Simulation summary

Crystal & Space group & Case & Theory & Remark & Energy per atom referenced to the Pm-ordered phase with 75% unlike pairs [meV atom⁻¹] \\
\hline
Al₅Co₆Ga₃ & Pm & ordering with Pm symmetry, 58% of pairs unlike & HSE06 & doubtful: it includes the strain energy of another functional's geometry & 2.664 \\